When a neutral Al vacancy (site 3 of 3) in CrAl3O6 (space group R3) (40-atom cell) is calculated with PBE+U, the net spin moment of the cell is 9 μB and the largest spin moment on one atom is 2.846 μB. When a Cd substitutional on Ga in GaIn2Sb3 (space group I-4m2) (substitution level 1/5) is calculated with PBE (remark: doubtful), the net spin moment of the cell is 0.349 μB and the largest spin moment on one atom is 0.018 μB. When a neutral vacant F site in Zr3PbO4F6 (space group Fm-3m) (28 atoms/cell) is calculated with PBE (remark: doubtful), the net spin moment of the cell is 0.064 μB and the largest spin moment on one atom is 0.011 μB. We ran PBE+D3(BJ) on a Ge substitutional on B in calcite-type lutetium orthoborate (substitution level 1/6) and found that its net spin moment of the cell is 1 μB and its largest spin moment on one atom is 0.597 μB. We ran PBE on a neutral native C interstitial in zinc-blende germanium carbide (54 atoms/cell) (remark: doubtful) and found that its net spin moment of the cell is 2 μB. When a neutral vacant Al site (site 3 of 4) in Al4In2NP5 (space group P1) (24 atoms/cell) is calculated with WC (remark: doubtful), the net spin moment of the cell is 0.017 μB and the largest spin moment on one atom is 0.002 μB. When a Sb substitutional on Se in GaAlCu2Se4 (space group I-4) (substitution level 1/16) is calculated with PBE (remark: doubtful), the net spin moment of the cell is 0.095 μB and the largest spin moment on one atom is 0.013 μB. We ran PBEsol on Na4Li2MnBrCl7 (space group Pmm2) (far pair) and found that its net spin moment of the cell is 9.999 μB and its largest spin moment on one atom is 4.445 μB. We ran PBEsol on K substituting for Sr in SrB4S7 (space group Pmn21) (1 in 4) (remark: doubtful) and found that its net spin moment of the cell is 0.420 μB and its largest spin moment on one atom is 0.070 μB. When a neutral vacant In site in ordered In0.5Ga0.5N (space group Pmc2_1) (32 atoms/cell) is calculated with RPBE, the net spin moment of the cell is 3 μB and the largest spin moment on one atom is 0.580 μB. We ran PBEsol on Ga substituting for Ge (site 2 of 3) in Ge3Si3N8 (space group Pm) (1 in 6) (remark: doubtful) and found that its net spin moment of the cell is 0.000 μB and its largest spin moment on one atom is 0.000 μB. When a Sb substitutional on Se (site 1 of 2) in Al4TeSe2S (space group P3m1) (substitution level 1/8) is calculated with LDA (remark: doubtful: the moment doesn't fit the electron count, so bands are partly filled on this k-mesh), the net spin moment of the cell is 0.550 μB and the largest spin moment on one atom is 0.134 μB. When a Li substitutional on Au (7-fold site) in Al2Au2EuK (space group Cm) (doped with 25% lithium) is calculated with PBE, the net spin moment of the cell is 14.06 μB and the largest spin moment on one atom is 6.800 μB. We ran WC on a Ge substitutional on Al in ordered In0.5Al0.5P (space group P-4m2) (substitution level 1/8) (remark: doubtful) and found that its net spin moment of the cell is 0.176 μB and its largest spin moment on one atom is 0.032 μB. When Bi substituting for Hf (5-fold site) in HfC (space group P63mc) (1 in 16) is calculated with PBEsol (remark: doubtful: the moment doesn't fit the electron count, so bands are partly filled on this k-mesh), the net spin moment of the cell is 0.552 μB and the largest spin moment on one atom is 0.060 μB. When a Ga substitutional on Si in Mg2SiGeO6 (space group R3) (substitution level 1/4) is calculated with PBE, the net spin moment of the cell is 1 μB and the largest spin moment on one atom is 0.102 μB. We ran LDA on an O substitutional on F in AgAuF4 (silver tetrafluoroaurate) (space group I4/mcm) (doped with 6.25% oxygen) and found that its net spin moment of the cell is 1.001 μB and its largest spin moment on one atom is 0.275 μB. We ran LDA on V substituting for Mo in a sheet of WMoS2Te2 (under +2.4% of biaxial strain in its plane, 16.7% V) (remark: doubtful: the moment doesn't fit the electron count, so bands are partly filled on this k-mesh) and found that its net spin moment of the cell is 0.531 μB and its largest spin moment on one atom is 0.178 μB. We ran optB88-vdW on a N substitutional on O (site 4 of 5) in La2Si2O7 (lanthanum pyrosilicate) (space group P2_1/m) (substitution level 1/28) and found that its net spin moment of the cell is 1 μB and its largest spin moment on one atom is 0.860 μB. When a N substitutional on O in delafossite copper indium oxide (substitution level 1/14) is calculated with PBE+D3(BJ), the net spin moment of the cell is 1 μB and the largest spin moment on one atom is 0.190 μB. When a neutral Fe vacancy in FeBr3 (space group R-3) (32-atom cell) is calculated with rev-vdW-DF2, the net spin moment of the cell is 7.999 μB and the largest spin moment on one atom is 3.581 μB. When a N substitutional on C (site 3 of 5) in SiC (carborundum) (space group P3m1) (substitution level 1/20) is calculated with HSEsol (remark: doubtful), the net spin moment of the cell is 0.500 μB and the largest spin moment on one atom is 0.007 μB. When a Cl substitutional on O (site 2 of 4) in Ca2GeO4 (dicalcium germanate) (space group P2_1/c) (substitution level 1/16) is calculated with PBE, the net spin moment of the cell is 1 μB and the largest spin moment on one atom is 0.367 μB. We ran PBE on a Ta substitutional on Ti in MnTi3O8 (space group P6_3mc) (substitution level 1/6) and found that its net spin moment of the cell is 7 μB and its largest spin moment on one atom is 3.553 μB.